Simulation summary

Within r2SCAN, LiPd4Be3 (space group Im-3m) is found to have a modulus of rigidity of 86.4 GPa and an E-modulus of 221 GPa.
Ca7La2Sm2O9 (space group I4/mmm) was studied in r2SCAN, where its modulus of rigidity equals 64 GPa and its E-modulus equals 155 GPa.
Within PBEsol, NiCoSe4 (space group P21/c) is found to have a modulus of rigidity of 63 GPa and an E-modulus of 160 GPa.
orthorhombic ScLiO₂ (space group Pnma) was studied in r2SCAN, where its modulus of rigidity equals 84 GPa and its E-modulus equals 205 GPa.
Within r2SCAN, tetragonal VNb₂O₃ (space group P4/mmm) is found to have a modulus of rigidity of 142 GPa and an E-modulus of 354 GPa.
Within r2SCAN+rVV10, Zr2SnSe6 (space group P-31m) is found to have a modulus of rigidity of 19 GPa and an E-modulus of 47 GPa.
NiPd6InTe (space group P4/mmm) was studied in r2SCAN, where its modulus of rigidity equals 47 GPa and its E-modulus equals 127 GPa.
orthorhombic BiS₂ (space group Cmc2₁) was studied in r2SCAN+rVV10, where its modulus of rigidity equals 22 GPa and its E-modulus equals 56 GPa.
Within r2SCAN+U, orthorhombic Sc₂FeCuO₅ (space group Pna2₁) is found to have a modulus of rigidity of 68 GPa and an E-modulus of 177 GPa.
Within r2SCAN, Sc2Sn (space group I4/mmm) is found to have a modulus of rigidity of 40 GPa and an E-modulus of 101 GPa.
tetragonal PdCuO₂ (space group I4₁22) was studied in r2SCAN+U, where its modulus of rigidity equals 41 GPa and its E-modulus equals 114 GPa.
Within r2SCAN, orthorhombic ReBiO₄ (space group Cmcm) is found to have a modulus of rigidity of 70 GPa and an E-modulus of 181 GPa.
cubic Ni₈Ti₅Sc₃ (space group Pm3̄m) was studied in r2SCAN, where its modulus of rigidity equals 26 GPa and its E-modulus equals 74 GPa.
Within r2SCAN, C1b SnAuMn is found to have a modulus of rigidity of 28 GPa and an E-modulus of 76 GPa.
rhombohedral BiLiSe₂ (space group R3̄m) was studied in r2SCAN+rVV10, where its modulus of rigidity equals 26 GPa and its E-modulus equals 64 GPa.
Within r2SCAN+U, monoclinic InFeNiO₄ (space group Pc) is found to have a modulus of rigidity of 56 GPa and an E-modulus of 151 GPa.
Within r2SCAN+U, monoclinic VSiO₃ (space group C2/c) is found to have a modulus of rigidity of 79 GPa and an E-modulus of 202 GPa.
Within PBEsol, hexagonal CrTiGe (space group P6̄2m) is found to have a modulus of rigidity of 80 GPa and an E-modulus of 208 GPa.
tetragonal Ti₂₅MnO₅₂ (space group I4̄) was studied in r2SCAN+U, where its modulus of rigidity equals 64 GPa and its E-modulus equals 173 GPa.
Within r2SCAN, Ni2SiO4 (space group Pnma) is found to have a modulus of rigidity of 80 GPa and an E-modulus of 206 GPa. Experimentally, it has a shear modulus of 80 GPa (olivine, single crystal, 298 K, isotropic average).
monoclinic WAg₂K₈S₈ (space group C2) was studied in r2SCAN, where its modulus of rigidity equals 6 GPa and its E-modulus equals 16 GPa.
monoclinic MgCu₄O₅ (space group C2/c) was studied in r2SCAN, where its modulus of rigidity equals 49 GPa and its E-modulus equals 128 GPa.
hexagonal Co₃MnTa₂ (space group P6₃/mmc) was studied in r2SCAN+rVV10, where its modulus of rigidity equals 94 GPa and its E-modulus equals 240 GPa.
Within r2SCAN+rVV10, orthorhombic Ge₂Te (space group Cmcm) is found to have a modulus of rigidity of 21 GPa and an E-modulus of 53 GPa.